Calculated properties

When an isolated sheet of 2H-stannic sulfide [#164] (number of layers: 3) is calculated with HSE06@PBE, the valence band maximum below the vacuum level is 7.31 eV. When SnS2 (P-3m1) is measured, the ionisation energy is 6.44 eV (single crystal, 300 K, slight surface contamination, possible band bending, XPS).

When a neutral I vacancy defect (next to 1 Mg and 2 V) in a sheet of MgVI4 (36-atom supercell) is calculated with PBEsol, the valence band maximum below the vacuum level is 4.16 eV.

We ran LDA on a (110) slab of ordered Mg0.5Zn0.5Te (approx. thickness 11 Å, S instead of the outermost Te) and found that its valence band maximum below the vacuum level is 5.64 eV.

When a (100) slab of TlCu3Se2 (approx. thickness 14 Å, S instead of the outermost Se) is calculated with optPBE-vdW, the valence band maximum below the vacuum level is 4.11 eV.

When a (010) slab of ordered In0.8Ga0.2As0.6Sb0.4 [#8] (6.6-Å-thick slab) is calculated with HSE06, the valence band maximum below the vacuum level is 5.12 eV.

We ran PBEsol on the (010) surface of Pb4SnS3Se2 [Cm] (8.4 Å film) and found that its valence band maximum below the vacuum level is 4.50 eV.

When a (010) slab of ordered InP0.5As0.5 [#8] (6.3-Å-thick slab) is calculated with LDA, the valence band maximum below the vacuum level is 5.22 eV.

We ran HSE06+D3 on an isolated sheet of CeH2P2O6 [#164] (number of layers: 3) and found that its valence band maximum below the vacuum level is 7.81 eV.

We ran r²SCAN+rVV10 on a (100) slab of orthorhombic calcium metaplumbate (5.9-Å-thick slab) and found that its valence band maximum below the vacuum level is 6.05 eV.

We ran HSE06 on Se substituting for Te in a sheet of WTe2 (4.17% Se) (remark: doubtful) and found that its valence band maximum below the vacuum level is 5.04 eV.

We ran HSE06 on the (110) surface of AgBi3O4Br2 [Amm2] (7.8 Å film) and found that its valence band maximum below the vacuum level is 5.88 eV.

We ran LDA on the (110) surface of Bi2SeO6 [Ccce] (10.7 Å film) and found that its valence band maximum below the vacuum level is 6.90 eV.